- Ti$_2$Mg$_3$O$_7$(010) surface (Cmc2$_1$): r2SCAN surface formation energy 1.24 J m⁻²
- SnNbTi$_2$(210) surface (Fm-3m): PBEsol surface formation energy 2.09 J m⁻²
- MgHo$_2$(110) surface (I4/mmm): r²SCAN+rVV10 surface formation energy 1.16 J m⁻²
- V$_2$TiO$_4$(110) surface (Cmmm): r²SCAN+rVV10 surface formation energy 1.59 J m⁻²
- Pd$_7$Mn$_3$(100) surface (C2/m): r²SCAN+rVV10 surface formation energy 2.02 J m⁻²
- perovskite HfCaO$_3$(101) surface: r2SCAN surface formation energy 1.42 J m⁻²
- In$_2$AuY(112) surface (Cmcm): r2SCAN surface formation energy 0.87 J m⁻²
- InCd$_2$CuS$_4$(110) surface (I-42m): r²SCAN+rVV10 surface formation energy 0.62 J m⁻²